First-principles data

1. θ-CuAl2(001) (Al-terminated)/α-quartz SiO2(0001) (O-terminated) CSL interface with Ni in place of Cu, substituting for Cu 2.2 Å from the interface plane, one solute atom per 1.08 nm², matched at 3:5 surface cells, rotated by 15°, SiO2 strained by 3.5% and -0.4%: DFT (r2SCAN) (remark: not checked against measurements; an idealized interface, with no sites tried inside the SiO2; the partner has distorted) segregation energy E_seg (zero: solute substituting in bulk CuAl2, negative: bound) -0.28 eV
2. Al-terminated θ-CuAl2(001)/N-terminated TaN(0001) (WC type) coincidence interface with W on the Cu site, substituting on the most compressed Cu site, one solute atom per 1.08 nm², matched at 3:15 surface cells, rotated by 15°, TaN strained by 0.1% and -3.7%: DFT (r2SCAN) (remark: not checked against measurements; an idealized interface, with no sites tried inside the TaN) segregation energy E_seg (zero: solute substituting in bulk CuAl2, negative: bound) -0.26 eV
3. In substituting for Cu at the (112)[1-10] symmetric tilt grain boundary in θ-CuAl2, one solute atom per 0.83 nm²: RPBE (remark: not checked against measurements) energy of the solute at its most stable segregation site minus that on a substitutional site in bulk CuAl2 -0.48 eV